At the DFT-LDA level, Au3 Pt1 Ru2 V2 [Fmmm, no. 69] (remark: doubtful: it includes the strain energy of another functional's geometry) shows an energy relative to the composition-weighted average of VRuPt2 and VRuAu2 in their P4/mmm forms of 29.33 meV atom⁻¹.